Simulation summary

At the r²SCAN level, cubic IrRh$_{3}$ (space group Pm-3m, no. 221) shows a heat of formation of -0.01 eV per atom. According to PBEsol, hexagonal KInO$_{2}$ (space group P6$_{3}$/mmc, no. 194) (remark: without LO-TO splitting) has a highest-frequency Γ mode without LO–TO splitting of 496 cm⁻¹. According to PET-OMAD-S (machine-learned potential), orthorhombic NiPd$_{3}$O$_{4}$ (space group Fmmm, no. 69) has a transverse wave speed c$_{T}$ in a polycrystalline solid of 2.208 km/s and a Debye temperature from elastic wave velocities of 328.3 K. At the GW (G0W0@HSE06) level, rhombohedral SrTiO$_{3}$ (space group R3c, no. 161) shows a calculated band gap of 4.00 eV. In experiments on SrTiO3 (perovskite), the band gap is 3.2 eV (indirect, approximate).